Calculated properties

HSE06 predicts that Ta<sub>2</sub>RuNi [P4/mmm] has a density of states within about 0.2 eV of the Fermi level of 0.623 states/eV per atom, a mean Fermi velocity of 6.120 10⁵ m/s, a shear modulus (Hill average) of 66.46 GPa, a Young's modulus (Hill average) of 183.0 GPa, an elastic constant C11 of 294.1 GPa and an elastic constant C12 of 223.9 GPa.

r2SCAN gives Ni<sub>2</sub>CuAl [P4/mmm] a density of states within about 0.2 eV of the Fermi level of 0.253 states/eV per atom, a mean Fermi velocity of 4.623 10⁵ m/s, a Drude plasma energy (mean over directions) of 4.038 eV, a Drude plasma energy (in the basal plane) of 3.471 eV, a Drude plasma energy (along c) of 4.983 eV and a resistivity times mean free path, ρλ (mean over directions) of 18.35 10⁻¹⁶ Ω m².

HSE06 gives sodium ozonide [P2<sub>1</sub>] ([001] axis strained uniaxially by +1%) (remark: doubtful: it relaxed to a cell whose proportions differ from the given one's by over 8%) a density of states within about 0.2 eV of the Fermi level of 0.524 states/eV per atom, an energy relative to the unstrained cell of 0.148 meV/atom and a uniaxial stress, positive in tension of 0.261 GPa.

HSE03 predicts that Ba<sub>2</sub>Sb [I4/mmm] ([110] axis strained uniaxially by -1.5%) (remark: doubtful) has a density of states within about 0.2 eV of the Fermi level of 0.444 states/eV per atom.